First-principles data

formula  functional  remark  energy of reaction with all species adsorbed separately [eV]
CH3O* dissociation to CH3* + O* over the hexagonal MoSi2(10-11) surface with Si termination  RPBE//rev-vdW-DF2  not checked against measurements  -1.01
CHCO(a) → CCO(a) + H(a) on the Cu(111) facet  RPBE//rev-vdW-DF2  not checked against measurements  0.02